Computed values

The reaction C2H5* + H* → C2H6(g) (recombinative desorption) at two neighbouring top atoms (N-C2H5 and N-H) on otherwise hydrogen-covered InN(000-1) surface (H-covered to 0.75 monolayer, 1.30 nm² periodic surface cell) was studied in r²SCAN+rVV10 (remark: its electronic state is in doubt), where its ΔE_ZPE of activation equals -0.28 eV.
The etch step Br2(g) → Br (on 1 Hf and 1 O) + Br (on 1 Hf) (Br2 breaking its Br-Br bond) on pristine amorphous HfO2 surface (surface unit cell of 1.19 nm²) was studied in r²SCAN+rVV10 (remark: one patch of a glass that a learned potential made), where its change in activation energy on including zero-point energy, with the barrier taken from the path's initial configuration equals 0.00 eV, its ZPE(TS) − ZPE(separated reactants) equals 0.01 eV and its zero-point energy correction to the reaction energy, from separated reactants to product equals 0.02 eV.